{"formula": "ScTeCl", "case": "sheet, on the lattice of GaTeCl", "xc": "rSCAN", "ionization energy [eV]": 7.5}
{"formula": "MoSTe", "case": "isolated sheet", "xc": "HSE06@PBE", "remark": "doubtful", "ionization energy [eV]": 4.7}
{"formula": "tungsten molybdenum sulfide (W2MoS6)", "case": "isolated sheet, +2.4% uniaxial strain in its plane, at right angles to a shortest lattice vector", "xc": "HSE06@PBE", "ionization energy [eV]": 6.0}
{"formula": "In4Te2SeS", "case": "isolated sheet", "xc": "r2SCAN+rVV10", "remark": "doubtful", "ionization energy [eV]": 5.6}
{"formula": "ZrSSe", "case": "sheet", "xc": "HSEsol", "remark": "doubtful", "ionization energy [eV]": 7.2}
{"formula": "GeBiSbTe4", "case": "isolated sheet", "xc": "PBE", "remark": "doubtful", "ionization energy [eV]": 4.7}
{"formula": "tungsten telluride (WTe2)", "case": "isolated sheet", "xc": "PBEsol", "ionization energy [eV]": 4.8}
{"formula": "Al5InTe3Se3", "case": "isolated sheet", "xc": "LDA", "remark": "doubtful", "ionization energy [eV]": 5.5}
{"formula": "Bi2Sb2S3Te2Se", "case": "isolated sheet", "xc": "PBEsol", "remark": "doubtful", "ionization energy [eV]": 5.1}
{"formula": "CPH6F", "case": "isolated sheet", "xc": "rev-vdW-DF2", "remark": "doubtful", "ionization energy [eV]": 6.5}
{"formula": "InSbS3", "case": "isolated sheet, on the lattice of BiSbS3", "xc": "PBE", "ionization energy [eV]": 6.1}
{"formula": "PtS2", "case": "sheet", "xc": "PBE", "ionization energy [eV]": 6.4}
{"formula": "GeBi2Te4", "case": "isolated sheet, +1% biaxial strain in its plane", "xc": "HSE06", "remark": "doubtful", "ionization energy [eV]": 5.6}
{"formula": "tin selenide (SnSe2)", "case": "isolated sheet, +1% biaxial strain in its plane", "xc": "RPBE", "ionization energy [eV]": 5.9}
{"formula": "MoSeTe", "case": "isolated sheet, +1% biaxial strain in its plane", "xc": "LAK", "remark": "doubtful", "ionization energy [eV]": 5.7}
{"formula": "tin oxide (SnO)", "case": "isolated sheet", "xc": "PBE", "ionization energy [eV]": 5.0}
{"formula": "WTeO", "case": "isolated sheet", "xc": "PBEsol", "ionization energy [eV]": 3.8}
{"formula": "In8Te4Se3S", "case": "sheet, +1.5% biaxial strain in its plane", "xc": "PBEsol", "remark": "doubtful", "ionization energy [eV]": 5.4}
{"formula": "ordered W0.5Mo0.5O3", "case": "isolated sheet, -1.5% biaxial strain in its plane", "xc": "LAK", "remark": "doubtful", "ionization energy [eV]": 8.1}
{"formula": "W2MoS4Se2", "case": "sheet, +1% biaxial strain in its plane", "xc": "PBEsol", "remark": "doubtful", "ionization energy [eV]": 5.9}
{"formula": "GeSe", "case": "isolated sheet", "xc": "vdW-DF-C09", "ionization energy [eV]": 4.6}
{"formula": "BiSbS3", "case": "isolated sheet", "xc": "PBEsol", "ionization energy [eV]": 5.9}
{"formula": "PdPtSe2S2", "case": "isolated sheet, +2.25% uniaxial strain along a shortest lattice vector, other dimensions held", "xc": "HSE06@PBE", "ionization energy [eV]": 6.0}
{"formula": "WSSe", "case": "isolated sheet, -0.75% uniaxial strain along a shortest lattice vector", "xc": "r2SCAN", "remark": "doubtful", "ionization energy [eV]": 5.2}